{"compound": "Si₃N₄(0001) (β phase, OH: 6.0 nm⁻², NH: 6.0 nm⁻²)", "system": "N atom (in C11H24HfN3; bonded to 2 C and Hf; N-C 1.45 Å, N-Hf 2.03 Å) of reacted HfCp(NMe2)3 (turned into C11H24HfN3 (with H from the slab, on O)), θ = 0.67 nm⁻²", "method": "r²SCAN ΔSCF on r²SCAN+rVV10 geometries", "remark": "its lab check passed, but had no case like this; the surface is metastable, as it has a lower form; other products may be lower", "N 1s core-level binding energy (CLBE, from the surface's pre-adsorption vacuum level, aligned to one measured peak) [eV]": 402.92, "N 1s chemical shift referenced to the substrate's own N 1s line [eV]": 0.10, "N 1s BE shift from the substrate line (initial-state part only) [eV]": -0.14, "screening component of the substrate-referenced nitrogen 1s binding-energy shift [eV]": 0.24}
{"compound": "amorphous InGaZnO₄ with 6.9 OH groups/nm²", "system": "N atom (in C6H17HfN2O; bonded to 2 C and Hf, and to Ga of the surface) of the adsorbed product of the step O-Hf(NEtMe)3* + H2O → O-Hf(NEtMe)2(OH)* + HNEtMe (earlier: Hf(NEtMe)4 binds at O-H and loses NEtMe as HNEtMe), θ = 0.86 nm⁻²", "method": "r²SCAN ΔSCF on r²SCAN+rVV10 geometries", "remark": "its lab check passed, but had no case like this; one small patch, and a learned potential made the glass; the surface is metastable, as it has a lower form; the product may have lower forms", "N 1s core-level binding energy (CLBE, from the surface's pre-adsorption vacuum level, aligned to one measured peak) [eV]": 402.89}
{"compound": "clean monoclinic HfO₂(1̄11) surface", "system": "N atom (in C4H13N2Si; bonded to 2 C and Si, and to Hf of the surface; one of 2 alike) of the adsorbed product of the step SiH(NMe2)3 → SiH(NMe2)2* + NMe2*, θ = 0.76 nm⁻²", "method": "HSE06 ΔSCF on r²SCAN+rVV10 geometries", "remark": "its lab check passed, but had no case like this; the product may have lower forms", "N 1s core-level binding energy (CLBE, from the surface's pre-adsorption vacuum level, aligned to one measured peak) [eV]": 405.05}
{"compound": "Si(100)-(2×1), with one F on each dimer atom", "system": "N atom (in C2H6N; bonded to 2 C, and to Si of the surface) of reacted Sn(NMe2)4 (split into C6H18FN3Sn (with F from the slab, with no bond to the surface) and C2H6N (on Si)), coverage 0.85 per nm²", "method": "PBEsol ΔSCF on r²SCAN+rVV10 geometries", "remark": "its lab check passed, but had no case like this; other products may be lower", "N 1s core-level binding energy (CLBE, from the surface's pre-adsorption vacuum level, aligned to one measured peak) [eV]": 404.12}
{"compound": "Ge(100)-(2×1) with one OH and one H coadsorbed on each dimer in a non-alternating arrangement along the row", "system": "N atom (in C11H24HfN3; bonded to 2 C and Hf; accepting an H bond from O; one of 2 alike) of reacted HfCp(NMe2)3 (turned into C11H24HfN3 (with H from the slab, on O)), θ = 0.78 nm⁻²", "method": "HSE06 ΔSCF on r²SCAN+rVV10 geometries", "remark": "its lab check passed, but had no case like this; other products may be lower", "N 1s core-level binding energy (CLBE, from the surface's pre-adsorption vacuum level, aligned to one measured peak) [eV]": 401.85}
{"compound": "Mo(110) with half a monolayer of O adsorbed at three-fold hollows in a (2×1) pattern", "system": "N atom (in C8H21N2Si; bonded to H, C and Si; donating an H bond to O) of reacted SiH2(NHtBu)2 (split into C8H21N2Si (on O) and H (on Mo)), θ = 0.55 nm⁻²", "method": "PBEsol ΔSCF on r²SCAN+rVV10 geometries", "remark": "its lab check passed, but had no case like this; other products may be lower", "N 1s binding energy (referenced to the Fermi level, calibrated to one measured line) [eV]": 398.64}
{"compound": "clean Si₀.₅Ge₀.₅(100)-p(2×2) with buckled dimers", "system": "N atom (bonded to 2 C and Hf; one of 2 alike) of intact adsorbed Hf(NMe2)4, θ = 0.82 nm⁻²", "method": "r²SCAN ΔSCF on r²SCAN+rVV10 geometries", "remark": "its lab check passed, but had no case like this; one random arrangement of the alloy; a bond of the surface opens", "N 1s core-level binding energy (CLBE, from the surface's pre-adsorption vacuum level, aligned to one measured peak) [eV]": 402.98}
{"compound": "SiO₂/Si(001) system with nitrogen incorporation", "system": "N atom (bonded to 3 Si at 1.72 to 1.76 Å; 2.7 Å from the defect's centre; 0.3 Å into the amorphous SiO2 from the interface) at a regular Si-Si bond with added NH (charge 0; 0.8 Å into the Si from the interface) in a stack", "method": "HSE06 ΔSCF", "remark": "atoms' shifts narrowly missed their lab check; one small model of the interface", "N 1s BE (vs. Si VBM, calibrated to one measured peak) [eV]": 397.03}
{"compound": "bare TiN(100)", "system": "N atom (in C3H10NSi; bonded to H and Si, and to Ti of the surface) of the adsorbed product of the step SiMe3(NHSiMe3) → SiMe3* + NHSiMe3*, coverage 0.86 per nm²", "method": "RPBE ΔSCF on r²SCAN+rVV10 geometries", "remark": "its lab check passed, but had no case like this; the program warned about the relaxation's electronic state; the product may have lower forms; the hole is probably overscreened in this small cell", "N 1s binding energy (referenced to the Fermi level, calibrated to one measured line) [eV]": 397.21, "N 1s chemical shift referenced to the substrate's own N 1s line [eV]": 0.00}
{"compound": "a-SiO₂/a-InGaZnO₄ stack", "system": "added N atom (bonded to 1 Si at 1.70 Å, 2 Zn at 1.95 to 2.20 Å and 1 In at 2.13 Å; 0.3 Å into the amorphous InGaZnO4 from the interface) at an O vacancy with 2 N in place of 2 O beside it (charge 0; 1.0 Å into the amorphous InGaZnO4 from the interface) in a stack", "method": "HSE06 ΔSCF", "remark": "atoms' shifts narrowly missed their lab check; one small model of the interface; includes a wider rearrangement of the stack", "N 1s core-level binding energy referenced to the a-InGaZnO₄ VBM (calibrated against one experimental line) [eV]": 393.66}
{"compound": "Ir(111)-(2×2)-O (θ = 1/4, fcc sites)", "system": "N atom (bonded to H and 2 C, and to Ir of the surface; donating an H bond to O) of intact adsorbed HNEt2, θ = 0.98 nm⁻²", "method": "r²SCAN ΔSCF on r²SCAN+rVV10 geometries", "remark": "its lab check passed, but had no case like this", "N 1s binding energy (referenced to the Fermi level, calibrated to one measured line) [eV]": 399.29}
{"compound": "hydroxylated α-Al₂O₃(0001) (15.3 bridging OH/nm²)", "system": "N atom (in a molecule with no bond to the surface; bonded to 2 C and Si; accepting an H bond from O) of intact adsorbed SiMe3(NEt2), θ = 0.73 nm⁻²", "method": "r²SCAN ΔSCF on r²SCAN+rVV10 geometries", "remark": "its lab check passed, but had no case like this", "N 1s core-level binding energy (CLBE, from the surface's pre-adsorption vacuum level, aligned to one measured peak) [eV]": 402.82}
{"compound": "bare Cu(111) surface", "system": "N atom (bonded to 2 H and Si, and to Cu of the surface) of intact adsorbed SiMe3(NH2), θ = 1.14 nm⁻²", "method": "RPBE ΔSCF on r²SCAN+rVV10 geometries", "remark": "its lab check passed, but had no case like this", "N 1s binding energy (referenced to the Fermi level, calibrated to one measured line) [eV]": 398.91}
{"compound": "α-cristobalite SiO2(101) with 4.9 NH2 per nm²", "system": "surface N atom (bonded to H, and to C of the adsorbate; 2.0 Å above the adsorbate-free surface's top heavy atom) beside reacted CO (turned into CH2NO (with NH2 from the slab, on Si)), coverage 0.61 per nm²", "method": "HSE06 ΔSCF on r²SCAN+rVV10 geometries", "remark": "its lab check passed, but had no case like this; one of several forms of this termination; the surface is metastable, as it has a lower form; other products may be lower; less sure, as electrons probably drifted into a level that the hole pulls down", "N 1s core-level binding energy (CLBE, from the surface's pre-adsorption vacuum level, aligned to one measured peak) [eV]": 403.06}
{"compound": "bare cubic TaN(100), distorted", "system": "N atom (bonded to 2 C and Si, and to Ta of the surface; one of 2 alike) of intact adsorbed SiH2(NEt2)2, coverage 0.65 per nm²", "method": "r²SCAN ΔSCF on r²SCAN+rVV10 geometries", "remark": "its lab check passed, but had no case like this; the thin slab distorts; the surface is metastable, as it has a lower form; the slab is probably too thin, so it may be 0.4 eV off; the hole is probably overscreened in this small cell", "N 1s binding energy (referenced to the Fermi level, calibrated to one measured line) [eV]": 399.91, "N 1s chemical shift referenced to the substrate's own N 1s line [eV]": 1.49, "screening component of the substrate-referenced nitrogen 1s binding-energy shift [eV]": 1.19}
{"compound": "hydroxylated anatase TiO2(001), with 4.7 terminal OH per nm²", "system": "N atom (in C6H16N, which has no bond to the surface; bonded to H and 3 C; donating an H bond to O) of reacted NEt3 (turned into C6H16N (with H from the slab, with no bond to the surface)), coverage 0.78 per nm²", "method": "r²SCAN ΔSCF on r²SCAN+rVV10 geometries", "remark": "the real surface's full reconstruction is left out; other products may be lower", "N 1s core-level binding energy (CLBE, from the surface's pre-adsorption vacuum level, aligned to one measured peak) [eV]": 407.21}